Calculated properties

When hexagonal HfZrB$_4$ [No. 191] is calculated with AM05, the volume is 9.9 Å³/atom.